First-principles data

At the PBEsol + Landauer transport level, the fcc Ir Σ9 (114)[1-10] symmetrical tilt grain boundary containing N (interstitial, 0.8 solute atoms/nm²) (remark: the same calculation in r2SCAN missed its lab check on pure metals' clean boundaries; a lower structure may exist; may not be converged) shows a Δγ_GB (specific resistance change from the clean GB) of 0.003 fΩ m², an ASR (area-specific resistance) of 0.546 fΩ m², a R̄ of 52.9 % and a specific Landauer conductance (per unit area) of 0.9699 ×10¹⁵ S/m².